Calculated properties

r2SCAN+rVV10 predicts that N-doped tetragonal (P42/nmc) Hf0.5Zr0.5O2 with N on 3.12% of anion sites and charge-compensating O vacancies on 1.56% of O sites (clamped to the polar phase's (001) plane at 0% biaxial strain, in its own lowest orientation, one quasi-random Hf16Zr16O61N2 cell) has a mean bond length around N of 2.161 Å.